| Crystal | Space group | System | Method | Remark | Result |
|---|---|---|---|---|---|
| In2CaP2 | R-3m | cell parameters taken from SrIn2P2 | DFT-HSE06 | - | theoretical Eg 0.8 eV |
| LaPtGe2Al | I4mm | on the lattice of LaPtGe2Si | DFT-r2SCAN | without LO-TO splitting | top zone-centre optical mode 364 cm-1 |
| MgCdHg2Se4 | I-42m | - | PBE0 | - | lowest Γ-point phonon frequency excluding acoustic modes (imaginary reported as negative) 26.34 cm-1 |
| ThCa2TeS3 | Amm2 | - | DFT-PBEsol | - | K0 39 GPa |